First-principles data

[r²SCAN+U] orthorhombic NiAgLiF₄ (space group Imma): electron density-of-states effective mass = 0.62 m₀, effective density of states at the conduction band edge at room temperature = 1.2e+19 per cm³, energy offset of the next same-spin conduction band = 1.13 eV, hole effective mass mh* = 21 m₀, DOS effective mass m*_DOS (holes) = 21 m₀, effective density of states at the valence band edge at room temperature = 2.4e+21 per cm³
[r²SCAN+rVV10] orthorhombic HgLiSeI (space group Pmma): average volume per atom = 30.1 Å³/atom
[r2SCAN] triclinic NiTa₂Ge (space group P1̄): formation energy = -0.34 eV per atom
[r2SCAN] Ti2RhIrSb2 (space group Pm): Bader partial charge averaged over Ti sites = 1.49 e, Bader partial charge averaged over Rh sites = -1.33 e, Bader partial charge averaged over Ir sites = -1.68 e, Bader partial charge averaged over Sb sites = 0.01 e
[r2SCAN] trigonal VK₂S₂F (space group P3̄m1): number of electrons in occupied 3p states per K atom = 6.0, occupied K 3p band center relative to the valence band maximum = -14.28 eV, number of electrons in occupied 3d states per V atom = 3.4, occupied V 3d band center relative to the valence band maximum = -1.70 eV, number of electrons in occupied 3p states per S atom = 4.9, occupied S 3p band center relative to the valence band maximum = -2.92 eV
[r2SCAN] tetragonal AuCu₄La₂Ge₃ (space group P4̄m2): formation energy = -0.54 eV per atom
[r2SCAN] rhombohedral Au₃SbS₃ (space group R3c): nearest-neighbour bond length d(Au–S) = 2.32 Å, nearest-neighbour bond length d(Sb–S) = 2.53 Å
[r²SCAN+U] orthorhombic VGaO₃ (space group Pnma): effective hole mass along the crystallographic c axis = 2.9 m₀, hole effective mass along the a axis = 3.6 m₀, hole effective mass along [010] = 16 m₀
[r2SCAN] orthorhombic AlCo₂Pr₂ (space group Immm): Pr site magnetic moment without 4f moments = -0.10 μ_B, Co site magnetic moment without 4f moments = 1.53 μ_B
[r2SCAN] Ca2IrAl3 (space group R-3m): Bader partial charge averaged over Ca sites = 1.30 e, Bader partial charge averaged over Ir sites = -3.12 e, Bader partial charge averaged over Al sites = 0.18 e
[r2SCAN] hexagonal FeNd₄OS₆ (space group P6₃mc): average Bader volume of Nd = 18.2 Å^3, average Bader volume of Fe = 11.6 Å^3, average Bader volume of O = 13.2 Å^3, average Bader volume of S = 26.1 Å^3
[r2SCAN] tetragonal Ru₄Nb₅Si₄ (space group I4/m): Vzz(Ru) = 3.64 ×10²¹ V/m², Ru quadrupolar asymmetry parameter ηQ = 0.30, absolute value of the nuclear quadrupole coupling constant of ruthenium = 40.5 MHz, position of the highest-frequency peak in the ruthenium NQR spectrum = 11.9 MHz, Vzz(Si) = 1.30 ×10²¹ V/m², Si quadrupolar asymmetry parameter ηQ = 0.21
[r2SCAN] rhombohedral Al₂Mg₁₅Sr₂ (space group R3̄m): number of electrons in occupied 3p states per Al atom = 3.3, aluminum 3p band centre (filled states only, Fermi level at zero) = -2.35 eV
[r2SCAN] tetragonal GaRh₂Mg (space group P4/mmm): bulk modulus K = 162 GPa
[r²SCAN shifted to the HSE06 gap] Mg2TiO4 (space group Pbam): direct-transition absorption onset at α = 1 × 10⁴ cm⁻¹ = 4.52 eV, calculated offset of the absorption onset above the band gap = 0.28 eV, direct-transition absorption onset at α = 10 × 10⁴ cm⁻¹ = 4.80 eV, direct contribution to the absorption coefficient at 589 nm = 0.00 per μm, ideal solar conversion efficiency of a 0.5 micron thick PV cell without phonon-assisted absorption = 0.0 %
[r2SCAN] tetragonal Ni₂BaSbAs (space group P4/nmm): Ba 5d projected DOS at the Fermi level (states/eV per Ba atom) = 0.46, Ni 3d projected DOS at the Fermi level (states/eV per Ni atom) = 0.81, Sb 5s projected DOS at the Fermi level (states/eV per Sb atom) = 0.023, Sb 5p projected DOS at the Fermi level (states/eV per Sb atom) = 0.60, As 4s projected DOS at the Fermi level (states/eV per As atom) = 0.064, As 4p projected DOS at the Fermi level (states/eV per As atom) = 0.36